Q: What does hybrid DFT (HSE06) give for La8Sb2Te4SeS in C2/m?
A: The electronic density of states near the Fermi level (within about 0.4 eV) is 0.398 states/eV per atom.

Q: What does DD-r2SCANH give for Sr3PSb in Pmmn?
A: The calculated smallest direct gap is 1.683 eV and the median optical transition energy is 4.053 eV.

Q: What does PET-OMAD-S (machine-learned potential) give for LaPd2Al2 in P4/nmm (+1.5% biaxial strain in the (001) plane, other dimensions held) (remark: without LO-TO splitting)?
A: The highest Γ-point phonon frequency is 280 cm^-1.

Task: estimate the HSE06+D3(BJ) result for VS2H in R3m.
Answer: atomic volume 12.1 A^3/atom

Task: estimate the hybrid DFT (HSE06) result for Ba2TaO4 in I4/mmm (+1.6% uniaxial strain along [001]).
Answer: calculated energy gap 0.00 eV

Task: estimate the r2SCAN+D3(BJ) result for SiGeSb2Se6 in R-3 (R-3 order with 0% unlike pairs).
Answer: E_f -0.33 eV/atom

Q: What does DFT (r2SCAN) give for LuCuO2 in R-3m?
A: The E_f is -2.60 eV/atom.

Q: What does DFT (PBEsol) give for ordered ZnSe0.125Te0.875 in Pmm2?
A: The direction-averaged hole mass m_h (harmonic mean) is 0.210 m0.

Task: estimate the DD-RSH-CAM result for Ga4P3Bi in I-42m.
Answer: calculated smallest direct gap 1.025 eV

Q: What does r2SCAN+SOC give for BaIrO2 in Cmcm (+1% biaxial strain in the (010) plane)?
A: The atomic volume is 17.5 A^3/atom.

Q: What does r2SCAN+D3(BJ) give for NaCoCl3 in Cmc2_1?
A: The mass per unit volume is 2.624 g/cc, the average nearest-neighbor distance ⟨d_NN⟩ is 2.333 Å, the a-axis lattice constant is 3.810 Å, the unit-cell parameter b is 19.61 Å, the c is 6.378 Å and the average Na-site bond length (5 nearest neighbors) is 2.718 Å.

Q: What does MACE-MPA-0 (machine-learned potential) give for Ti2Ni3Cu3 in R32?
A: The atomic volume is 12.6 A^3/atom.

Task: estimate the DFT (PBEsol) result for Mo2Ir in Cmcm.
Answer: calculated energy gap 0.00 eV

Task: estimate the DFT (LDA) result for MnTeS2 in R-3m (-2% biaxial strain in the (0001) plane) (remark: doubtful).
Answer: MCA energy (positive for easy-axis anisotropy) -0.161 meV/atom

Task: estimate the DFT (PBEsol) result for Nb4Mo3Ni2 in P-3m1 (-1.5% uniaxial strain along [1-100]).
Answer: electronic density of states near the Fermi level (within about 0.2 eV) 1.082 states/eV per atom, total energy per atom referenced to zero strain 1.793 meV/atom and applied uniaxial stress (σ > 0 for tension) -2.620 GPa

Task: estimate the DFT (r2SCAN) result for Hf4NiGa in P4/mcc.
Answer: electronic density of states near the Fermi level (within about 0.4 eV) 1.052 states/eV per atom